First-principles data

Within r²SCAN+rVV10 with HSE06 band edges, ScAl$_{3}$C$_{3}$ (0001)/Te (10-10) is found to have a valence-band edge of the film above that of the substrate of -0.0307 eV and a conduction-band edge of the film above that of the substrate of 0.287 eV.